At the BLYP level, the V_{Cu}[0] defect in Mn2CuGe (P4/mmm) (32-atom cell, chemical potentials of the pure elements) (remark: doubtful: it includes the strain energy of another functional's geometry) shows an energy of formation of 0.54 eV.
At the PET-OMat-S (machine-learned potential) level, the Ga_{Ag}[0] defect in BaAgGa3 (I4mm) (25-atom cell, chemical potentials of the pure elements) shows an energy of formation of -0.45 eV.
According to BEEF-vdW, a neutral Be vacancy (12-fold site) in Be17Ta2 (R-3m) (38-atom cell, Ta-rich) (remark: doubtful: it includes the strain energy of another functional's geometry) has an energy of formation of 1.51 eV.
According to mBEEF, the Ga_{In}[0] defect (site 1 of 2) in In2Ga6Se7S (P3m1) (48-atom cell, chemical potentials of the pure elements) (remark: doubtful: it includes the strain energy of another functional's geometry) has an energy of formation of -0.34 eV.
At the optPBE-vdW level, the Ge_{Ni}[0] defect in BaNiRuGe2 (I-4m2) (25-atom cell, chemical potentials of the pure elements) (remark: doubtful: it includes the strain energy of another functional's geometry) shows an energy of formation of 1.77 eV.
At the DFT-PBEsol level, the V_{Nb}[0] defect in Y3NbO7 (C2221) (44-atom cell, chemical potentials of the pure elements) shows an energy of formation of 16.17 eV.
At the DFT (LDA) level, the V_{Ge}[0] defect (site 1 of 4) in SiGe (R3) (in the silicon-rich limit, using a cell of 48 atoms) (remark: doubtful: it includes the strain energy of another functional's geometry) shows an energy of formation of 3.62 eV.
At the DFT-PBEsol level, the V_{Cd}[0] defect in Cd2Sn2PSb3 (C2) (32-atom cell, chemical potentials of the pure elements) shows an energy of formation of 1.51 eV.
At the DFT (LDA) level, the V_{Ba}[0] defect (12-fold site) in 6H hexagonal perovskite Ba3SrTa2O9 (30-atom cell, chemical potentials of the pure elements) (remark: doubtful: it includes the strain energy of another functional's geometry) shows an energy of formation of 10.15 eV.
At the rev-vdW-DF2 level, the In_{i}[0] defect in In2AlAs3 (P63mc) (36-atom cell, chemical potentials of the pure elements) (remark: doubtful: it includes the strain energy of another functional's geometry) shows an energy of formation of 2.54 eV.
At the DFT-HSE06 level, a neutral Ag-on-Ge antisite in Ag2SnGeTe4 (Fmm2) (32-atom cell, from the pure elements) (remark: doubtful: it includes the strain energy of another functional's geometry) shows an energy of formation of 0.37 eV.
At the MACE-MPA-0 (machine-learned potential) level, the V_{Ge}[0] defect (site 1 of 3) in Sn7Ge3Si4 (P1) (42-atom cell, chemical potentials of the pure elements) (remark: doubtful: a label or description may not fit the structure that was computed) shows an energy of formation of 1.56 eV.